Simulation summary

Q: What does ωB97M-V//ωB97X-D3(BJ) give for the gas-phase dissociation ZnEt(OSiH3)⁻ → Zn(OSiH3) + C2H5⁻ (remark: not checked against measurements)?
A: The ΔE_diss(0 K) is 3.39 eV.